monoclinic B5As3Sb2 in C2, #5 by DFT (PBEsol) -> minimum optical phonon frequency ω_min at the Γ point (imaginary modes negative) 156.9 cm-1
WMoS3Se, sheet by DFT (PBEsol) (remark: doubtful) -> ionization potential (IP) 5.47 eV
hexagonal Fe3Sn in P63/mmc, #194, substitutional Ga impurity at the Fe site, 1 out of 18 by PBEsol+DMFT -> largest paramagnetic-state d-shell local moment at long times 1.766 μB, largest equal-time local magnetic moment of any d shell 2.300 μB
cubic Fe3As (1 1 1) surface in Pm-3m, #221, 4.1 Å thick layer by HSEsol -> net magnetization 2.32 μ_B/atom
orthorhombic AgInTiS3 (0 1 0) surface in Cmcm, #63, 15.1 Å thick layer by DFT (PBEsol) (remark: doubtful: the k-mesh, or the interpolation on it, may be too coarse) -> E_surf 0.47 J/m²
trigonal Hf5TiC2N4 in P-3m1, #164, neutral missing Hf atom (site 2 of 3), relative to the pure elements, supercell of 36 atoms by DFT (PBEsol) -> E_form 2.82 eV
tetragonal Ta3CrC4 in P4/mmm, #123, substitutional Fe impurity at the Cr site, 1 out of 4 by hybrid DFT (HSE06) (remark: doubtful: it includes the strain energy of another functional's geometry) -> substitution energy 1.44 eV
monoclinic PtPd4Bi in C2/m, #12, substitutional Pb impurity at the Bi site, 1 out of 6 by DFT (r2SCAN) -> substitution energy -0.14 eV
rhombohedral AgTlO2 in R-3m, #166 by SevenNet-l3i5 (machine-learned potential) -> shear modulus (VRH average) 19.29 GPa, modulus of elasticity (Hill average) 54.14 GPa, C11 112.2 GPa, C12 65.07 GPa, C13 74.70 GPa, C33 233.8 GPa
orthorhombic Sn3SiGe in Imma, #74 by DFT (LDA) -> average volume per atom 27.7 Å³ per atom
monoclinic ScTaO4 in P21, #4 by DFT (r2SCAN) -> shortest interatomic distance 1.950 angstrom
orthorhombic Nb2MoVS8 in Pmm2, #25, neutral missing Nb atom (site 2 of 2), simulation box of 24 atoms by r2SCAN+D3(BJ) -> D(E) averaged from about 0.4 eV below to about 0.4 eV above EF 0.404 states/eV per atom, spin polarisation of the electronic states near the Fermi level 18.90 %, total spin magnetic moment of the cell 1.305 μB, maximum local spin moment 0.934 μB